{"compound": "ordered Ga₀.₈₇₅Al₀.₁₂₅As", "space_group": "F4̄3m", "system": "Gd_{Al}, atomically ordered alloy, each species in equilibrium with its pure elemental phase", "method": "rev-vdW-DF2 with HSE06 band edges", "remark": "the guest's 4f shell is frozen; not checked against measurements", "defect formation energy at mid-gap [eV]": 0.47, "thermodynamically stable charge state at EF = E_VBM + Eg/2 [e]": 0.00}
{"compound": "BiSbTe₃", "space_group": "P2/m", "system": "Cuᵢ, atomically ordered alloy, each species in equilibrium with its pure elemental phase", "method": "rev-vdW-DF2 with HSE06 band edges", "remark": "an unsure finite-size correction; a lower state may be missing; not checked against measurements", "defect formation energy at mid-gap [eV]": 0.56, "thermodynamically stable charge state at EF = E_VBM + Eg/2 [e]": 1}
{"compound": "HfZrO4", "space_group": "P-1", "system": "interstitial Ar, an ordered alloy, with the pure elements as reservoirs", "method": "DFT-HSE06", "remark": "a lower state may be missing; not checked against measurements", "defect formation energy at mid-gap [eV]": 6.80, "thermodynamically stable charge state at EF = E_VBM + Eg/2 [e]": 0.00, "formation energy (charge +2, Fermi level at VBM) [eV]": 3.40, "formation energy (charge 0, Fermi level at VBM) [eV]": 6.80}
{"compound": "cubic AlP", "system": "Re_{Al}, chemical potentials referenced to the elemental phases", "method": "r²SCAN with HSE06 band edges", "remark": "not checked against measurements", "defect formation energy at mid-gap [eV]": 3.43, "thermodynamically stable charge state at EF = E_VBM + Eg/2 [e]": 0.00}
{"compound": "B-Nb₂O₅", "space_group": "C2/c", "system": "Br_{O}, Wyckoff site 4e with 2 Nb neighbors at an average distance of 1.93 Å, chemical potentials set to those of the pure elements", "method": "DFT-HSE06", "remark": "not checked against measurements", "defect formation energy at mid-gap [eV]": 2.53, "thermodynamically stable charge state at EF = E_VBM + Eg/2 [e]": 1, "formation energy (charge +1, Fermi level at VBM) [eV]": 0.48, "formation energy (charge 0, Fermi level at VBM) [eV]": 4.35}
{"compound": "Aurivillius-phase SrBi₂Ta₂O₉", "space_group": "Cmc2₁", "system": "Crᵢ, chemical potentials referenced to the elemental phases", "method": "DFT-HSE06", "remark": "a lower state may be missing; a hybrid suits this metal reservoir poorly; not checked against measurements", "defect formation energy at mid-gap [eV]": -2.41, "thermodynamically stable charge state at EF = E_VBM + Eg/2 [e]": 4, "formation energy (charge +5, Fermi level at VBM) [eV]": -11.28, "formation energy (charge +4, Fermi level at VBM) [eV]": -9.92, "formation energy (charge +3, Fermi level at VBM) [eV]": -8.04, "formation energy (charge +2, Fermi level at VBM) [eV]": -5.43}
{"compound": "rhombohedral Bi2Se3", "space_group": "R-3m", "system": "O on Se's site, on the 6c site with 3 Bi neighbours at a mean 2.85 Å, with the pure elements as reservoirs", "method": "r²SCAN+rVV10 with HSE06 band edges", "remark": "a lower state may be missing; not checked against measurements", "defect formation energy at mid-gap [eV]": -0.64, "thermodynamically stable charge state at EF = E_VBM + Eg/2 [e]": 0.00}
{"compound": "ordered Ga₀.₂₅Al₀.₇₅P", "space_group": "P4̄3m", "system": "Ptᵢ, atomically ordered alloy, each species in equilibrium with its pure elemental phase", "method": "DFT-HSE06", "remark": "a lower state may be missing; a hybrid suits this metal reservoir poorly; not checked against measurements", "defect formation energy at mid-gap [eV]": 1.21, "thermodynamically stable charge state at EF = E_VBM + Eg/2 [e]": 0.00, "formation energy (charge +2, Fermi level at VBM) [eV]": 0.65, "formation energy (charge +1, Fermi level at VBM) [eV]": 0.73, "formation energy (charge 0, Fermi level at VBM) [eV]": 1.21}
{"compound": "ordered AlSb₀.₇₅As₀.₂₅", "space_group": "P4̄3m", "system": "Niᵢ, atomically ordered alloy, each species in equilibrium with its pure elemental phase", "method": "rev-vdW-DF2 with HSE06 band edges", "remark": "a lower state may be missing; not checked against measurements", "defect formation energy at mid-gap [eV]": 1.07, "thermodynamically stable charge state at EF = E_VBM + Eg/2 [e]": 0.00}
{"compound": "zircon-type HfSiO₄", "system": "Be_{Si}, chemical potentials referenced to the elemental phases", "method": "DFT-HSE06", "remark": "not checked against measurements", "defect formation energy at mid-gap [eV]": 2.32, "thermodynamically stable charge state at EF = E_VBM + Eg/2 [e]": -2, "formation energy (charge 0, Fermi level at VBM) [eV]": 6.63, "formation energy (charge -1, Fermi level at VBM) [eV]": 7.86, "formation energy (charge -2, Fermi level at VBM) [eV]": 9.57}
{"compound": "ordered AlSb₀.₁₂₅As₀.₈₇₅", "space_group": "F4̄3m", "system": "Si_{Al}, site 16e of an ordered alloy, neighbours 3×As and 1×Sb, ⟨d⟩ = 2.49 Å, all Δμ = 0 (elemental references)", "method": "r²SCAN with HSE06 band edges", "remark": "not checked against measurements", "defect formation energy at mid-gap [eV]": 1.08, "thermodynamically stable charge state at EF = E_VBM + Eg/2 [e]": 1}
{"compound": "clausthalite (PbSe)", "system": "N_{Se}, chemical potentials referenced to the elemental phases", "method": "rev-vdW-DF2 with HSE06 band edges", "remark": "not checked against measurements", "defect formation energy at mid-gap [eV]": 3.23, "thermodynamically stable charge state at EF = E_VBM + Eg/2 [e]": -1}